We ran DFT-PBE on a sheet of WMoS2Se2 and found that its ionisation energy is 5.39 eV.
When Y2TaAsO8 in Cm (-1% biaxial strain in the (100) plane) is calculated with DFT-PBE, the me* is 1.53 mₑ.
We ran DFT-PBE on the calcium bismuth tantalum oxide Ca₂BiTaO₆ in I4/m (in the unit cell of Sr₂BiTaO₆) and found that its mean nearest-neighbor separation is 2.159 Å and its mean distance between the calcium site and the 8 closest atoms is 2.776 Å.
We ran DFT-PBEsol on Nb₂CN in P3̄m1 (+2% (0001) biaxial strain, out-of-plane dimension fixed) (remark: without LO-TO splitting) and found that its highest optical phonon frequency at Γ is 696 1/cm.
We ran PET-OMAD-S (machine-learned potential) on CdZn2Se3 in P3m1 and found that its elastic tensor component C44 is 19.35 GPa, its Voigt-Reuss-Hill Poisson ratio ν_VRH is 0.327, its longitudinal sound velocity vl (polycrystalline) is 3.982 km/s, its transverse wave speed cT in a polycrystalline solid is 2.021 km/s and its elastic-constant Debye temperature TD is 233.1 K.
When Ge₃Br₂I₄ in P3̄m1 (biaxially strained by -2% in the (0001) plane) is calculated with DFT (LDA), the strain energy per atom is 4.453 meV/atom and the mean in-plane stress σ∥ (positive = tensile) is -1.139 GPa.
When the barium chromium oxide BaCrO₂ in P4/mmm (biaxially strained by -1% in the (001) plane) is calculated with PBE+U, the highest spin moment of any atom is 3.432 μ_B.
We ran DFT-PBEsol on the potassium palladium carbide K₂PdC₂ in P3̄m1 (in the unit cell of Rb₂PdC₂) and found that its bulk modulus is 27 GPa.
When CdZnSn2O6 in R3 is calculated with SCAN, the calculated minimum direct band gap is 1.932 eV.
We ran SevenNet-l3i5 (machine-learned potential) on the cesium indium zirconium oxide CsInZr₂O₆ in P4/mmm and found that its minimum optical phonon frequency ω_min at the Γ point (imaginary modes negative) is -184.0 1/cm.
When the copper oxide Cu₂O in Pn3̄m (biaxially strained by -1.2% in the (110) plane) is calculated with PBE0, the calculated electronic band gap is 2.85 eV. As measured, unstrained Cu2O (Pn-3m) has a band gap of 2.0 eV (bulk).
We ran hybrid DFT (HSE06) on a sheet of Zr2S2SeTe (remark: doubtful) and found that its electron affinity χ is 5.24 eV.
When the hafnium zirconium tin oxide Hf₂ZrSnO₈ in Pm is calculated with DFT-PBEsol, the atomic volume is 11.5 Å^3/atom.
We ran SevenNet-0 (machine-learned potential) on Nb₄CN₃ in Cmmm (remark: without LO-TO splitting) and found that its highest optical phonon frequency at Γ is 571 1/cm.
When SrPbZrTiO₆ in P4mm (under uniaxial strain of +1.5% in the [001] direction) is calculated with DFT-PBEsol, the calculated minimum direct band gap is 2.314 eV.
When In2AlAs2Sb in Imm2 is calculated with DFT (LDA), the atomic volume is 27.4 Å^3/atom.
When the cesium bismuth tantalum chloride Cs₄BiTaCl₁₂ in R3̄m (+1% (0001) biaxial strain, out-of-plane dimension fixed) is calculated with WC, the calculated minimum direct band gap is 1.143 eV.
When the potassium cadmium antimonide KCdSb in P4/nmm (under uniaxial strain of -0.75% in the [110] direction) is calculated with SevenNet-0+D3(BJ) (machine-learned potential), the strain energy per atom is 0.107 meV/atom and the uniaxial normal stress (compression negative) is -0.150 GPa.
When CuPt-ordered InP₀.₅As₀.₅ in R3m is calculated with PET-OMat-S+D3(BJ) (machine-learned potential), the elastic tensor component C44 is 24.71 GPa, the Voigt-Reuss-Hill Poisson ratio ν_VRH is 0.294, the empirical-model Hv is 4.212 GPa, the longitudinal sound velocity vl (polycrystalline) is 4.311 km/s, the transverse wave speed cT in a polycrystalline solid is 2.327 km/s and the elastic-constant Debye temperature TD is 257.6 K.
We ran DFT-PBEsol on the hafnium tungsten silicide HfWSi₄ in F222 and found that its electronic density of states near the Fermi level (within about 0.2 eV) is 0.297 states/eV per atom.
When Rb₃BrI₂ in P4/mmm is calculated with PET-OMAD-S (machine-learned potential), the elastic tensor component C44 is 5.44 GPa.
We ran DFT (r2SCAN) on Hg₂Zn₂S₃Se in P3m1 (remark: doubtful: the gap is so narrow that the bands may be inverted) and found that its me* is 0.06 mₑ.
We ran DFT-PBE on cubic Si₃N₄ and found that its static k value is 12.8. As measured, Si3N4 (phase not stated) has a static permittivity of 7.5 (300 K).
We ran revTPSS on PbSiBi₂ in R3m and found that its electronic density of states near the Fermi level (within about 0.2 eV) is 0.405 states/eV per atom and its mean carrier speed at the Fermi energy is 6.001 10⁵ m/s.